First-principles data

[r²SCAN] FePt1−xPdx (x = 0.75) in P4/mmm, tetragonal, random solid solution: average magnitude of the local Fe spin moment (atomic spheres) = 3.28 Bohr magnetons, average magnitude of the local Pd spin moment (atomic spheres) = 0.38 Bohr magnetons, average magnitude of the local Pt spin moment (atomic spheres) = 0.44 Bohr magnetons